DFT results

crystal & symmetry & case & theory & remark & result \\
\hline
MoPAs & Cmc2$_1$ & uniaxial strain ∥ [100]: +2.4% & DFT (PBE) & - & DOS within ~0.2 eV of E$_F$ 0.204 states/eV per atom; strain-induced change in total energy 6.139 meV atom⁻¹; uniaxial stress (+ tensile, − compressive) 5.114 GPa \\
HfCrCSi & R3m & P = 6 GPa & DFT-LDA & - & DOS within ~0.2 eV of E$_F$ 0.528 states/eV per atom; average electron speed at the Fermi level 2.359 10⁵ m/s \\
ordered CdGeS0.5Se0.5Te & Pmm2 & - & DFT (PBEsol) & - & DOS within ~0.2 eV of E$_F$ 0.036 states/eV per atom \\
TiFePdSi$_2$ & I$\bar{4}$m2 & - & r2SCAN meta-GGA & - & DOS within ~0.2 eV of E$_F$ 0.598 states/eV per atom \\
trigonal MoHfSe3Te & P3m1 & +1.12% shear, axes [11-20] and [0001] & rev-vdW-DF2 & - & DOS within ~0.2 eV of E$_F$ 0.376 states/eV per atom; strain-induced change in total energy 0.080 meV atom⁻¹; shearing stress (τ) 0.108 GPa \\
Ga2InAsSb2 & I-4m2 & - & WC & - & DOS within ~0.2 eV of E$_F$ 0.381 states/eV per atom \\
YbTe & Fm$\bar{3}$m & - & PBEsol+SOC & - & DOS within ~0.2 eV of E$_F$ 1.032 states/eV per atom; average electron speed at the Fermi level 1.041 10⁵ m/s \\
Co2FeAl & Fm-3m & - & DFT-LDA & doubtful & DOS within ~0.2 eV of E$_F$ 0.284 states/eV per atom; degree of spin polarisation around E$_F$ 51.07 % \\
Co$_2$Pd$_2$SiGe & P3m1 & - & DFT-LDA & - & DOS within ~0.2 eV of E$_F$ 0.654 states/eV per atom \\
MnFe$_4$Ni$_5$ & P2/m & - & DFT (PBEsol) & - & DOS within ~0.2 eV of E$_F$ 0.877 states/eV per atom; degree of spin polarisation around E$_F$ 12.19 %; maximum local spin moment 2.523 μB \\
Nb$_6$AlSb & Pm$\bar{3}$ & - & DFT (PBE) & - & DOS within ~0.2 eV of E$_F$ 1.389 states/eV per atom \\
TiNbMo$_2$ & C2/m & - & DFT-LDA & - & DOS within ~0.2 eV of E$_F$ 1.062 states/eV per atom; average electron speed at the Fermi level 4.794 10⁵ m/s; polycrystalline shear modulus in the Voigt-Reuss-Hill approximation 63.90 GPa; Hill-averaged Young's modulus 174.9 GPa; ν$_{VRH}$ 0.368; v$_L$ (polycrystal) 5.892 km s⁻¹ \\
CrSiO4 & Cmmm & - & DFT (PBEsol) & - & DOS within ~0.2 eV of E$_F$ 0.287 states/eV per atom; degree of spin polarisation around E$_F$ 100 %; maximum local spin moment 2.024 μB \\
Co$_3$Cu$_2$ & P3m1 & (0001) in-plane biaxial strain of -1% & DFT (PBEsol) & - & DOS within ~0.2 eV of E$_F$ 0.833 states/eV per atom; degree of spin polarisation around E$_F$ -58.91 %; maximum local spin moment 1.596 μB \\
hexagonal close-packed Tl & - & P = 1.5 GPa & DFT (PBEsol) & - & DOS within ~0.2 eV of E$_F$ 0.439 states/eV per atom; average electron speed at the Fermi level 11.01 10⁵ m/s \\
TiSi & Cmmm & (010) in-plane biaxial strain of +1.6% & DFT (PBE) & - & DOS within ~0.2 eV of E$_F$ 0.540 states/eV per atom; strain-induced change in total energy 3.717 meV atom⁻¹; average in-plane stress (tensile positive) 2.648 GPa \\
Cd$_3$In$_2$ & P$\bar{3}$m1 & - & DFT (PBE) & - & DOS within ~0.2 eV of E$_F$ 0.403 states/eV per atom \\
Ni$_6$GaSn & P$\bar{6}$m2 & (0001) in-plane biaxial strain of +2.4% & DFT (PBEsol) & doubtful & DOS within ~0.2 eV of E$_F$ 0.800 states/eV per atom \\
Bi2Te3-type In$_2$Te$_3$ & - & - & LDA (VWN) & - & DOS within ~0.2 eV of E$_F$ 0.295 states/eV per atom \\
Pb2RuNbO6 & P4/mmm & +2% biaxial strain in the (001) plane & DFT (PBE) & - & DOS within ~0.2 eV of E$_F$ 0.306 states/eV per atom; degree of spin polarisation around E$_F$ -56.22 %; maximum local spin moment 0.858 μB; strain-induced change in total energy 10.52 meV atom⁻¹; average in-plane stress (tensile positive) 6.388 GPa \\
GeSb$_2$S$_4$ & R$\bar{3}$m & (0001) in-plane biaxial strain of -0.5% & rVV10 & - & DOS within ~0.2 eV of E$_F$ 0.416 states/eV per atom; strain-induced change in total energy 0.422 meV atom⁻¹; average in-plane stress (tensile positive) -0.572 GPa \\
TaVSe$_5$ & I4mm & P = 4 GPa & PBE+SOC & - & DOS within ~0.2 eV of E$_F$ 0.618 states/eV per atom \\
Ru$_2$Cu & Fm$\bar{3}$m & - & DFT (PBE) & - & DOS within ~0.2 eV of E$_F$ 1.558 states/eV per atom; average electron speed at the Fermi level 3.396 10⁵ m/s \\
AuInSn$_3$ & Cc & uniaxial strain ∥ [001]: -1.5% & RPBE & - & DOS within ~0.2 eV of E$_F$ 0.402 states/eV per atom \\